Task: estimate the DFT (r2SCAN) result for Lu2Ac2TeS5 (Amm2, #38).
Answer: formation energy -2.31 eV per atom